Within r²SCAN, Mg5Ag2In (I4/mcm) is found to have a N(EF) of 0.26 per eV per atom.
La3Ni2Sn3 (Cmcm) was studied in r²SCAN, where its N(EF) equals 0.42 per eV per atom.
VAuGa (C2/m) was studied in r²SCAN, where its N(EF) equals 0.32 per eV per atom.
Within r²SCAN, Nb4GaGeC2 (P-6m2) is found to have a N(EF) of 0.34 per eV per atom.
Within r²SCAN+rVV10, Sn3Se (Pmm2) is found to have a N(EF) of 0.35 per eV per atom.
Within r²SCAN, Sc5IrCu4 (P4/mmm) is found to have a N(EF) of 0.60 per eV per atom.
SrV4S7 (P21/c) was studied in r²SCAN, where its N(EF) equals 0.26 per eV per atom.
tellurohauchecornite (BiNi9TeS8) was studied in r²SCAN, where its N(EF) equals 0.48 per eV per atom.
Within r²SCAN, SrAu (P21/m) is found to have a N(EF) of 0.49 per eV per atom.
Sc2CS (P63/mmc) was studied in r²SCAN, where its N(EF) equals 0.015 per eV per atom.
Within r²SCAN, CoCu (P3m1) is found to have a N(EF) of 0.51 per eV per atom.
DyRhZn (Pnma) was studied in r²SCAN, where its N(EF) equals 0.44 per eV per atom.
Eu3Ga2P4 (C2/c) was studied in r²SCAN, where its N(EF) equals 0.064 per eV per atom.
Pr2Zn5Pb (Cmcm) was studied in r²SCAN, where its N(EF) equals 0.41 per eV per atom.
Within r²SCAN, Sr2Pd6PTe (Pmmn) is found to have a N(EF) of 0.32 per eV per atom.
LaSi3 (P63/mmc) was studied in r²SCAN, where its N(EF) equals 0.34 per eV per atom.
Within r²SCAN, Mg2Ir5ZnB2 (P4/mbm) is found to have a N(EF) of 0.30 per eV per atom.
Within r²SCAN, CaLaY (P4/nmm) is found to have a N(EF) of 1.08 per eV per atom.
BaAg2BiS4 (I-42m) was studied in r²SCAN+rVV10, where its N(EF) equals 0.24 per eV per atom.
Within r²SCAN, Y2OsB6 (Pbam) is found to have a N(EF) of 0.069 per eV per atom.
Within r²SCAN, La4Al3Sn (Pmm2) is found to have a N(EF) of 0.63 per eV per atom.
Hf4CuIn (P4/mmm) was studied in r²SCAN, where its N(EF) equals 0.63 per eV per atom.
Pd8Sn2As (P4/mmm) was studied in r²SCAN, where its N(EF) equals 0.41 per eV per atom.
YMn4Si2 (Cmmm) was studied in r²SCAN, where its N(EF) equals 0.33 per eV per atom.